regular Si-Si bond near the SiO2/relaxed Si0.5Ge0.5(001) interface, 0.7 Å into the Si0.5Ge0.5 from interface 2, total charge 0, reaction: Si-Si + H2O → Si-OH + H-Si
functional: RPBE + transition-state theory with a kT/h prefactor
remark: one path at one site in one model; not checked against measurements
log10 of the zero-point-corrected forward rate per second (at 125 °C): -5.1
log10 of the zero-point-corrected forward rate per second (at 400 °C): 2.5
log10 of the zero-point-corrected reverse rate per second (at 125 °C): -2.9
log10 of the zero-point-corrected reverse rate per second (at 400 °C): 3.8

Ge dangling bond back-bonded to three Si atoms near the SiO2/relaxed Si0.75Ge0.25(001) interface, 0.5 Å into the Si0.75Ge0.25 from interface 2, total charge 0, reaction: Ge• + HF → Ge-F + H
functional: HSE06 + transition-state theory with a kT/h prefactor
remark: one path at one site in one model; not checked against measurements
log10 of the zero-point-corrected forward rate per second (at 125 °C): -10.5
log10 of the zero-point-corrected forward rate per second (at 400 °C): -0.7
log10 of the zero-point-corrected reverse rate per second (at 125 °C): 7.1
log10 of the zero-point-corrected reverse rate per second (at 400 °C): 9.7